At the hybrid DFT (HSE06) level, the Ti2Se(110) surface (C2/m, No. 12) (9.8 Å thick) shows a density of states within about 0.2 eV of the Fermi energy of 0.491 states/eV per atom.

According to DFT (r2SCAN), the PdF3(10-10) surface (P321, No. 150) (15.6 Å thick) has a density of states within about 0.2 eV of the Fermi energy of 0.425 states/eV per atom.

At the DFT (r2SCAN) level, the La4AsTe3(10-10) surface (R-3m, No. 166) (6.4 Å thick) shows a density of states within about 0.2 eV of the Fermi energy of 0.720 states/eV per atom.

According to DFT-PBEsol, the Mo3W4(11-20) surface (R3m, No. 160) (8.9 Å thick) has a density of states within about 0.2 eV of the Fermi energy of 0.823 states/eV per atom.

At the r²SCAN+SOC level, the PdIrSr4(001) surface (C2/c, No. 15) (12.8 Å thick) shows a density of states within about 0.2 eV of the Fermi energy of 0.558 states/eV per atom.

At the DFT (r2SCAN) level, the Ti5Te4(110) surface (I4/m, No. 87) (21.4 Å thick) shows a density of states within about 0.2 eV of the Fermi energy of 0.732 states/eV per atom.

According to r²SCAN+SOC, the (100) surface of TiIn2 (Cmmm) (4.2 Å film) has a density of states within about 0.2 eV of the Fermi energy of 1.151 states/eV per atom.

According to DFT (r2SCAN), NiRh (I4_1/amd, No. 141) (remark: doubtful: a missing or small moment may come from starting with too little spin, or none) has a density of states within about 0.2 eV of the Fermi energy of 1.522 states/eV per atom.

According to DFT-PBEsol, the GaIn4Te4Se(100) surface (Imm2, No. 44) (4.3 Å thick) has a density of states within about 0.2 eV of the Fermi energy of 0.451 states/eV per atom.

According to hybrid DFT (HSE06), the VNb2C2(001) surface (C2/m, No. 12) (11.0 Å thick) has a density of states within about 0.2 eV of the Fermi energy of 0.425 states/eV per atom.

According to DFT-PBEsol, the AlCr4Nb5(101) surface (P4/mmm, No. 123) (12.2 Å thick) has a density of states within about 0.2 eV of the Fermi energy of 0.960 states/eV per atom, a spin polarisation near the Fermi level of -1.07 % and a maximum local spin moment of 2.660 Bohr magnetons.

At the DFT (r2SCAN) level, the (100) surface of SrHfIr2Al (I-4m2) (17.0 Å film) (remark: doubtful) shows a density of states within about 0.2 eV of the Fermi energy of 0.484 states/eV per atom.

At the DFT (r2SCAN) level, the (010) surface of In2Sn5 (Immm) (11.2 Å film) (remark: doubtful) shows a density of states within about 0.2 eV of the Fermi energy of 0.458 states/eV per atom.

At the HISS level, the Al3RhMg3Si2(10-10) surface (P-62m, No. 189) (17.4 Å thick) shows a density of states within about 0.2 eV of the Fermi energy of 0.275 states/eV per atom.

According to BEEF-vdW, the (110) surface of ZrAg2In (Fm-3m) (9.5 Å film) has a density of states within about 0.2 eV of the Fermi energy of 0.685 states/eV per atom.

At the DFT-PBEsol level, B2 AuTm shows a density of states within about 0.2 eV of the Fermi energy of 4.505 states/eV per atom, an average band velocity magnitude at E_F of 1.014 10⁵ m/s, a spin polarisation near the Fermi level of -86.18 % and a maximum local spin moment of 1.337 Bohr magnetons.